We ran DFT-PBE on a (010)-oriented surface of PtNiGeSi [P2_1/m] (7.2 Å thick layer) and found that its nearest-neighbor distance averaged over all atoms is 2.331 Å, its slab thickness d between the centres of the outermost atoms is 5.734 Å and its minimum distance between any two atoms is 2.261 Å.
When a (111)-oriented surface of L12 Ag3Mg (9.6 Å thick layer) is calculated with DFT-PBE, the nearest-neighbor distance averaged over all atoms is 2.908 Å, the slab thickness d between the centres of the outermost atoms is 7.253 Å and the minimum distance between any two atoms is 2.891 Å.
When an atomically thin sheet of InGaSSe [P3m1] (layer count 4) is calculated with PBE+D3(BJ), the nearest-neighbor distance averaged over all atoms is 2.509 Å, the height difference Δz between the highest and lowest atoms is 29.27 Å and the mean interlayer distance is 8.040 Å.
We ran DFT-PBE on the (11-20) surface of CaZn2As2 [P-3m1] (8.4 Å film) and found that its nearest-neighbor distance averaged over all atoms is 2.591 Å, its slab thickness d between the centres of the outermost atoms is 6.608 Å and its minimum distance between any two atoms is 2.479 Å.
We ran DFT-r2SCAN on the (111) surface of FeCo3 [Pm-3m] (4.0 Å film) and found that its nearest-neighbor distance averaged over all atoms is 2.406 Å, its slab thickness d between the centres of the outermost atoms is 2.505 Å and its minimum distance between any two atoms is 2.368 Å.
We ran PBE+D3(BJ) on a sheet of BiSbSeTe2 [R3m] (1 layer) and found that its nearest-neighbor distance averaged over all atoms is 3.010 Å, its height difference Δz between the highest and lowest atoms is 7.180 Å and its lattice parameter a is 4.218 Å.
When the (110) surface of half-Heusler TaFeSb [F-43m] (8.3 Å film) is calculated with DFT-r2SCAN, the nearest-neighbor distance averaged over all atoms is 2.458 Å, the slab thickness d between the centres of the outermost atoms is 6.676 Å and the minimum distance between any two atoms is 2.381 Å.
We ran DFT-PBEsol on a (001)-oriented surface of B1 ZrN (11.4 Å thick layer) and found that its nearest-neighbor distance averaged over all atoms is 2.233 Å, its slab thickness d between the centres of the outermost atoms is 9.232 Å and its minimum distance between any two atoms is 2.167 Å.
We ran DFT-PBEsol on the (111) surface of bcc Fe [Im-3m] (4.8 Å film) (remark: doubtful) and found that its nearest-neighbor distance averaged over all atoms is 2.357 Å and its minimum distance between any two atoms is 2.317 Å.
We ran DFT-PBEsol on the (11-20) surface of GaAlBi2 [P3m1] (4.5 Å film) and found that its nearest-neighbor distance averaged over all atoms is 2.703 Å, its slab thickness d between the centres of the outermost atoms is 2.889 Å and its minimum distance between any two atoms is 2.692 Å.
When the (100) surface of D022 VPt3 [I4/mmm] (3.8 Å film) is calculated with DFT-PBEsol, the nearest-neighbor distance averaged over all atoms is 2.527 Å, the slab thickness d between the centres of the outermost atoms is 2.271 Å and the minimum distance between any two atoms is 2.491 Å.
When a (11-20)-oriented surface of MnTiAsSb [P3m1] (5.6 Å thick layer) is calculated with DFT-PBE, the nearest-neighbor distance averaged over all atoms is 2.539 Å, the slab thickness d between the centres of the outermost atoms is 4.106 Å and the minimum distance between any two atoms is 2.478 Å.